Calculations on LuLiSe₂ [R3̄m] with DFT (PBE) yield a net magnetic moment of 0.00 μB/atom. With DFT (r2SCAN), we obtain for OsScMg₂O₆ [R3] a net magnetic moment of 0.00 μB/atom. With DFT (r2SCAN), we obtain for Ca2Ni4SiP3 [P4mm] a net magnetic moment of 0.00 μB/atom. Calculations on Gd₂ONH [P3m1] with DFT (r2SCAN) yield a net magnetic moment of 0.00 μB/atom. With DFT (r2SCAN), we obtain for AlIr₅Zr₂B₂ [P4/mbm] a net magnetic moment of 0.00 μB/atom. With r²SCAN+D4, we obtain for ZrYCl₇ [R3] a net magnetic moment of 0.00 μB/atom. Calculations on Li2MgSiSe4 [Pc] with r²SCAN+rVV10 yield a net magnetic moment of 0.00 μB/atom. With r²SCAN+D4, we obtain for beta-TeO2 [Pbca] a net magnetic moment of 0.00 μB/atom. Calculations on Mn₂OSe [P4̄m2] with hybrid DFT (HSE06) yield a net magnetic moment of 0.00 μB/atom. Calculations on Th2URe2 [P4/mbm] with DFT (r2SCAN) yield a net magnetic moment of 0.00 μB/atom. With HSE06+D3, we obtain for BiAlO3 [R3m] a net magnetic moment of 0.00 μB/atom. With DFT (PBEsol), we obtain for Ni₂AgLiF₆ [Immm] a net magnetic moment of 0.00 μB/atom.